Computed values

According to DFT (PBEsol), Co2Ag3Cu3 [No. 38] (shear strain of +4.5% between the [010] and [001] directions) has a mean nearest-neighbour (NN) spacing of 2.516 Å, a min. Ag–1NN distance of 2.603 Å and a maximum distance from Ag to its first-shell neighbors of 2.990 Å.